Calculations on ReTiW2S8 (P3m1, #156) with PBE+D3(BJ) yield an E_f of -0.90 eV atom⁻¹.

Calculations on Sn3HfF10 (Pmmm) with SevenNet-0 (machine-learned potential) yield an E_f of -2.66 eV atom⁻¹.

With DFT (LDA), we obtain for InSbSe3 (R3m, #160) an E_f of -0.38 eV atom⁻¹.

With SevenNet-l3i5 (machine-learned potential), we obtain for berlinite (AlPO4) (P3221) an E_f of -2.66 eV atom⁻¹. As measured, AlPO4 (P3221) has a formation enthalpy of -1734 kJ/mol (berlinite, hexagonal, 298 K).

With PET-OMAD-S (machine-learned potential), we obtain for ZrAu2SrSe4 (Imm2, #44) an E_f of -0.74 eV atom⁻¹.

Calculations on TaPbAsO6 (P312, #149) with DFT-r2SCAN yield an E_f of -2.07 eV atom⁻¹.

Calculations on PtCo (P63/mmc, #194) (ferromagnetic configuration) with TPSS (remark: doubtful: it includes the strain energy of another functional's geometry) yield an E_f of 0.00 eV atom⁻¹. When PtCo (P4/mmm) is measured, the formation enthalpy is -26.8 kJ/mol (ordered).

With PBE+U, we obtain for VCo2Ca7O12 (R32, #155) an E_f of -2.77 eV atom⁻¹.

Calculations on ZnGeN2 (R3m) with WC (remark: doubtful: it includes the strain energy of another functional's geometry) yield an E_f of -0.14 eV atom⁻¹.

Calculations on Sn3Cd4Ni3 (Im-3m, #229) with DFT-PBE yield an E_f of -0.04 eV atom⁻¹.

Calculations on CuZn3O4 (Pm) with DFT (LDA) (remark: doubtful: it includes the strain energy of another functional's geometry) yield an E_f of -1.34 eV atom⁻¹.

Calculations on Ni2FeMn (Pmm2, #25) with MACE-MPA-0 (machine-learned potential) yield an E_f of -0.04 eV atom⁻¹.